First-principles data

| Compound | Space group | Functional | Result |
|---|---|---|---|
| BC₃Ta₄ | #63 | r²SCAN+rVV10 | majority-minus-minority spin polarisation of the current 0.0 %; vF (rms) 6.06 10⁵ m/s; lowest plasma frequency ωp along any direction 2.07 eV; product of bulk resistivity and electron mean free path 13.8 10⁻¹⁶ Ω m²; resistivity–mean free path product along the most favorable axis 9.5 10⁻¹⁶ Ω m²; ρλ along the worst axis 59.7 10⁻¹⁶ Ω m² |
| antiperovskite InLa₃N | - | r2SCAN meta-GGA | majority-minus-minority spin polarisation of the current 0.0 %; lowest plasma frequency ωp along any direction 3.09 eV; ħω_p (largest principal component) 3.09 eV; product of bulk resistivity and electron mean free path 24.9 10⁻¹⁶ Ω m²; resistivity–mean free path product along the most favorable axis 24.9 10⁻¹⁶ Ω m²; ρλ along the worst axis 24.9 10⁻¹⁶ Ω m² |
| CuSiY | #194 | r2SCAN meta-GGA | majority-minus-minority spin polarisation of the current 0.0 % |
| KS₂Zr | #194 | GGA-PBE | majority-minus-minority spin polarisation of the current 18 % |
| AuCl₃Cs | #127 | r2SCAN meta-GGA | majority-minus-minority spin polarisation of the current 0.0 %; lowest plasma frequency ωp along any direction 0.63 eV; largest principal component of the r2SCAN plasma frequency tensor 5.06 eV; product of bulk resistivity and electron mean free path 55.4 10⁻¹⁶ Ω m²; resistivity–mean free path product along the most favorable axis 19.1 10⁻¹⁶ Ω m²; vF (rms) 9.93 10⁵ m/s |
| InMg₂ | #189 | r2SCAN meta-GGA | majority-minus-minority spin polarisation of the current 0.0 % |
| ClZr | #166 | r2SCAN meta-GGA | majority-minus-minority spin polarisation of the current 0.0 %; lowest plasma frequency ωp along any direction 0.20 eV; ħω_p (largest principal component) 1.40 eV; product of bulk resistivity and electron mean free path 85.8 10⁻¹⁶ Ω m²; resistivity–mean free path product along the most favorable axis 58.5 10⁻¹⁶ Ω m²; vF (rms) 2.01 10⁵ m/s |
| GaGe₃Sr₄ | #25 | r2SCAN meta-GGA | majority-minus-minority spin polarisation of the current 0.0 % |
| Hf5H3 | R-3m | GGA-PBEsol | majority-minus-minority spin polarisation of the current 0.0 %; intermediate-to-minimum plasma frequency ratio 3.3 |
| GeYZn | #194 | r2SCAN meta-GGA | majority-minus-minority spin polarisation of the current 0.0 %; lowest plasma frequency ωp along any direction 1.79 eV; ħω_p (largest principal component) 2.94 eV; product of bulk resistivity and electron mean free path 41.3 10⁻¹⁶ Ω m²; resistivity–mean free path product along the most favorable axis 33.2 10⁻¹⁶ Ω m²; ρλ along the worst axis 80.9 10⁻¹⁶ Ω m² |
| PbS₄Ta₂ | #166 | r2SCAN meta-GGA | majority-minus-minority spin polarisation of the current 0.0 %; lowest plasma frequency ωp along any direction 2.05 eV; ħω_p (largest principal component) 4.79 eV; product of bulk resistivity and electron mean free path 16.0 10⁻¹⁶ Ω m²; resistivity–mean free path product along the most favorable axis 12.0 10⁻¹⁶ Ω m²; ρλ along the worst axis 47.4 10⁻¹⁶ Ω m² |
| ThCr2Si2-type Ir₂LuSi₂ | - | r2SCAN meta-GGA | majority-minus-minority spin polarisation of the current 0.0 % |